Formula	Symmetry	Method	Result
C$_{28}$H$_{32}$N$_2$O$_4$S$_4$	P$\bar{1}$	HSE06	calculated minimum direct band gap 4.53 eV; calculated band gap in the presence of spin-orbit coupling 4.52 eV
BaVO$_3$	Cm	HSE06	calculated minimum direct band gap 1.34 eV
MgV$_4$O$_{10}$·4H$_2$O	P$\bar{1}$	HSE06	calculated minimum direct band gap 3.33 eV
Ba2CuBr6	P21/c	HSE06	calculated minimum direct band gap 2.23 eV
C$_{16}$H$_{13}$IN$_2$O	P$\bar{1}$	r2SCAN+rVV10	calculated minimum direct band gap 3.24 eV; calculated band gap in the presence of spin-orbit coupling 3.21 eV
elpasolite-type (NH$_4$)$_2$NaGaF$_6$	-	HSE06	calculated minimum direct band gap 8.44 eV; calculated band gap in the presence of spin-orbit coupling 8.43 eV
CuIn$_2$PS$_2$	I$\bar{4}$m2	HSE06	calculated minimum direct band gap 0.98 eV; calculated band gap in the presence of spin-orbit coupling 0.97 eV; calculated smallest direct gap including spin–orbit coupling (SOC) 0.97 eV
Cd$_2$PdF$_8$	C2/m	HSE06	calculated minimum direct band gap 4.10 eV; calculated band gap in the presence of spin-orbit coupling 4.06 eV